First-principles data

## SrCaPt8B2 in P6/mmm
r2SCAN results
width of hyperbolic range: 0.00 eV
mean interband ε2 from 800 to 2500 nm: 36

## Heusler DyAu2In
r2SCAN results
energy of formation: -0.80 eV/atom

## Na2Mn2VSe6 (sodium manganese vanadium selenide) in C2/m
r2SCAN results
magnetisation: 0.42 T
spin polarisation at Fermi level: 100 %

## Nd5As4O12Cl3 in P2/c
r2SCAN results
remark: 4f levels left out
energy above hull: 0.0 meV/atom
density: 5.58 g/cm³

## YbU(PO4)2 in C2
r2SCAN+U results
resistivity times mean free path along worst axis: 696 ×10⁻¹⁶ Ω m²

## VMnFeCo in F-43m
r2SCAN results
magnetisation: 1.17 T
spin polarisation at Fermi level: 77 %

## intermetallic Sc2Pd in P-62m
r2SCAN results
electrons per atom (filled shells, Sc 3d): 1.8
band centre from the Fermi level (filled shells, Sc 3d): -1.51 eV
electrons per atom (filled shells, Pd 4d): 9.2
band centre from the Fermi level (filled shells, Pd 4d): -3.69 eV

## delta-ZnAu2(CN)4 in C2/c
r2SCAN results
field gradient Vzz (Zn): -2.55 ×10²¹ V/m²
field gradient's asymmetry (Zn): 0.22
quadrupole coupling size (Zn): 7.54 MHz
highest NQR line (Zn): 2.24 MHz